DFT results

At the rev-vdW-DF2 level, Mg substituting for Sr in BaSr2Ca3 in P4/mmm (1 in 8) shows an average DOS within approximately ±0.4 eV of the Fermi level of 1.442 states/eV per atom.
At the r2SCAN level, the manganese tin selenide MnSnSe4 in No. 12 shows an average DOS within approximately ±0.4 eV of the Fermi level of 0.226 states/eV per atom, a spin polarization near E_F of 34.42 % and a largest local spin magnetic moment μ_spin of 3.447 μB.
At the vdW-DF-C09 level, Hf-site Ir (Ir_Hf) in cobalt hafnium silicide Co2HfSi2 in No. 139 (1 in 5) shows an average DOS within approximately ±0.4 eV of the Fermi level of 0.575 states/eV per atom.
At the r2SCAN level, the zirconium cobalt nickel germanide Zr4Co3NiGe4 in No. 121 shows an average DOS within approximately ±0.4 eV of the Fermi level of 0.516 states/eV per atom, a spin polarization near E_F of -9.90 % and a largest local spin magnetic moment μ_spin of 1.087 μB.
According to r2SCAN, Rh-site Ni (Ni_Rh) in rhodium palladium antimonide Rh2PdSb in No. 139 (1 in 16) has an average DOS within approximately ±0.4 eV of the Fermi level of 0.874 states/eV per atom.
At the HISS level, Ge-site Bi (Bi_Ge) in Sc3GeS2 in No. 164 (1 in 4) shows an average DOS within approximately ±0.4 eV of the Fermi level of 0.286 states/eV per atom.
According to MS-B86bl, a neutral Ga-on-B antisite defect (Ga_B) in lanthanum ruthenium gallium boride LaRu2Ga2B in No. 123 (24-atom cell) has an average DOS within approximately ±0.4 eV of the Fermi level of 0.317 states/eV per atom.
At the PBEsol level, intermetallic NbW2MoCo8 in No. 115 shows an average DOS within approximately ±0.4 eV of the Fermi level of 1.555 states/eV per atom, a spin polarization near E_F of -8.92 % and a largest local spin magnetic moment μ_spin of 0.334 μB.
According to v2-sregTM, the lanthanum yttrium scandium telluride La2Y3ScTe6 in No. 2 has an average DOS within approximately ±0.4 eV of the Fermi level of 0.697 states/eV per atom.
According to HSE06, B substituting for N (site 1 of 3) in Nb3WCN3 in P3m1 (1 in 12) has an average DOS within approximately ±0.4 eV of the Fermi level of 0.184 states/eV per atom.
At the r2SCAN level, LaFeAl4 in Pmma shows an average DOS within approximately ±0.4 eV of the Fermi level of 0.563 states/eV per atom.
At the PBEsol level, a neutral Se-on-Ag antisite defect (Se_Ag) in silver cobalt tin selenide Ag2CoSn3Se8 in No. 166 (28-atom cell) shows an average DOS within approximately ±0.4 eV of the Fermi level of 0.261 states/eV per atom, a total magnetic moment per cell of 0.000 μB and a largest local spin magnetic moment μ_spin of 0.000 μB.
At the r2SCAN level, a neutral vacant Co site (Va_Co) (site 2 of 2) in intermetallic TiCo2Pt in No. 131 (32-atom cell) (remark: doubtful) shows an average DOS within approximately ±0.4 eV of the Fermi level of 0.508 states/eV per atom, a spin polarization near E_F of -76.09 %, a total magnetic moment per cell of 13.28 μB and a largest local spin magnetic moment μ_spin of 1.518 μB.
At the HSE06 level, Pd-site Li (Li_Pd) in intermetallic Sc2RhPd in No. 123 (1 in 8) shows an average DOS within approximately ±0.4 eV of the Fermi level of 0.417 states/eV per atom.
At the HISS level, S-site N (N_S) in zirconium silver sulfide Zr2AgS4 in No. 227 (1 in 32) shows an average DOS within approximately ±0.4 eV of the Fermi level of 0.297 states/eV per atom.
At the HSE06 level, the niobium nickel germanide NbNiGe in No. 62 shows an average DOS within approximately ±0.4 eV of the Fermi level of 0.411 states/eV per atom.
At the optB88-vdW level, Ti-site Au (Au_Ti) in Cu3Au-type TiPt3 (1 in 8) (remark: doubtful) shows an average DOS within approximately ±0.4 eV of the Fermi level of 0.511 states/eV per atom.
According to HSE12s, intermetallic Sc2LiGa2 in No. 127 has an average DOS within approximately ±0.4 eV of the Fermi level of 0.580 states/eV per atom.
At the r2SCAN level, a neutral Ru vacancy (8-fold site) in Ru3CoAl4 in P4/mmm (32-atom cell) shows an average DOS within approximately ±0.4 eV of the Fermi level of 0.602 states/eV per atom.
At the PBEsol level, Sc4Sb3Se in Cmmm shows an average DOS within approximately ±0.4 eV of the Fermi level of 0.342 states/eV per atom.
According to PBEsol, a neutral vacant Ti site (Va_Ti) in intermetallic TiCrIr6 in No. 123 (32-atom cell) has an average DOS within approximately ±0.4 eV of the Fermi level of 0.795 states/eV per atom, a total magnetic moment per cell of 0.000 μB and a largest local spin magnetic moment μ_spin of 0.000 μB.
At the PBEsol level, a neutral Ti-on-Nb antisite defect (Ti_Nb) (site 2 of 3) in niobium titanium carbide Nb2TiC3 in No. 12 (36-atom cell) shows an average DOS within approximately ±0.4 eV of the Fermi level of 0.332 states/eV per atom.
According to PBEsol, N-site F (F_N) (site 1 of 3) in Ti4CrC2N3 in No. 160 (1 in 12) has an average DOS within approximately ±0.4 eV of the Fermi level of 0.354 states/eV per atom, a spin polarization near E_F of 2.07 % and a largest local spin magnetic moment μ_spin of 2.050 μB.
According to optB88-vdW, a neutral Al-on-C antisite (next to 6 W) in NbWAlC in P-3m1 (32-atom cell) has an average DOS within approximately ±0.4 eV of the Fermi level of 0.397 states/eV per atom.